rev-vdW-DF2 run on reaction MoI4(g) → Mo(s) + 4 I(g) (remark: this method missed its lab check, putting depositions too far uphill) finished: ΔE_elec of reaction = 5.45 eV, ΔG_rxn (200 °C, each gas at 1 bar) = 4.10 eV, ΔG_rxn (300 °C, each gas at 1 bar) = 3.81 eV, ΔG_rxn (400 °C, each gas at 1 bar) = 3.53 eV
r2SCAN+rVV10//rev-vdW-DF2 run on reaction Ru(chd)(CO)3(g) + SiH3CH3(g) → RuSi(s) + chd(g) + 1/6 C6H6(g) + 3 CO(g) + 5/2 H2(g), chd: 1,3-cyclohexadiene (remark: this method missed its lab check, putting depositions too far uphill) finished: ΔE_elec of reaction = 2.47 eV, ΔG_rxn (200 °C, each gas at 1 bar) = -0.82 eV, ΔG_rxn (300 °C, each gas at 1 bar) = -1.42 eV, ΔG_rxn (400 °C, each gas at 1 bar) = -2.01 eV
rev-vdW-DF2 run on reaction 86 TiAl(s) + [Al(N(CH3)2)3]2(g) → 44 TiAl2(s) + 6 Ti2N(s) + 18 TiH2(s) + 12 TiC(s) (remark: this method missed its lab check, putting depositions too far uphill) finished: ΔE_elec of reaction = -54.39 eV, ΔG_rxn (200 °C, each gas at 1 bar) = -52.74 eV, ΔG_rxn (300 °C, each gas at 1 bar) = -51.76 eV, ΔG_rxn (400 °C, each gas at 1 bar) = -50.84 eV
RPBE//rev-vdW-DF2 run on reaction Ni(EtCp)2(g) + 2 SiH3CH3(g) → NiSi2(s) + 2 cyclo[C(CCH2)CHCHCHCH](g) + 6 H2(g) + 2 CH3(g) (remark: this method missed its lab check, putting depositions too far uphill) finished: ΔE_elec of reaction = 7.81 eV, ΔG_rxn (200 °C, each gas at 1 bar) = 2.38 eV, ΔG_rxn (300 °C, each gas at 1 bar) = 1.47 eV, ΔG_rxn (400 °C, each gas at 1 bar) = 0.55 eV